* Ca₂Pt₃O₈ (space group C2/m): DFT-r2SCAN me*[010] 1.2 m_0, me* (16° from [100]) 2.6 m_0, effective electron mass at 16° to the ab-plane normal 6.1 m_0
* Hg₂AsBr (space group Pmma): r2SCAN+rVV10 me*[010] 0.050 m_0, electron mass parallel to the a-axis 0.27 m_0, electron effective mass along c 0.27 m_0
* HoTm2YN4 (space group P2/m): DFT-r2SCAN me* (2° from [101̄]) 0.21 m_0, electron mass transverse to that direction 0.20 m_0
* Mg₂PdH₄ (space group C2/c): DFT-r2SCAN effective electron mass at 5° to the ab-plane normal 0.35 m_0, me* (5° from [100]) 0.61 m_0, me*[010] 2.7 m_0